First-principles data

Task: estimate the r2SCAN with HSE06 band edges result for Sr-site Eu (EuSr) in perovskite SrHfS3 in Pnma.
Answer: emission linewidth at 300 K for electron capture by the +1 charge state 0.28 eV

Task: estimate the r2SCAN with HSE06 band edges result for Mg on Tl's site in Li5TlO4 in P42/nmc.
Answer: emission linewidth at 300 K for electron capture by the 0 charge state 0.66 eV

Q: What does r2SCAN with HSE06 band edges give for Al-site Si (SiAl) in La3BeAlS7 in P63 (remark: further charges may be stable)?
A: The emission linewidth at 300 K for hole capture by the -1 charge state is 0.46 eV.

Task: estimate the r2SCAN+rVV10 with HSE06 band edges result for a vacant In site (VIn) in Zn3In2Se6 in R3 (3a (0, 0, 0.5)) (remark: further charges may be stable).
Answer: emission linewidth at 300 K for electron capture by the 0 charge state 0.30 eV

Q: What does r2SCAN with HSE06 band edges give for a vacant Mg site (VMg) in MgGeTeO6 in P-31c?
A: The emission linewidth at 300 K for electron capture by the -1 charge state is 0.74 eV.

Task: estimate the r2SCAN+rVV10 with HSE06 band edges result for Se-site F (FSe) in ordered Cd0.5Zn0.5Se in R3m (3a (0, 0, 0.62)).
Answer: emission linewidth at 300 K for hole capture by the -1 charge state 0.38 eV

Task: estimate the r2SCAN with HSE06 band edges result for S-site N (NS) in MgBeS2 in I-42d.
Answer: emission linewidth at 300 K for electron capture by the 0 charge state 0.54 eV

Task: estimate the hybrid DFT (HSE06) result for O vacancy in wurtzite BeO in P63mc (remark: further charges may be stable).
Answer: emission linewidth at 300 K for electron capture by the +1 charge state 1.01 eV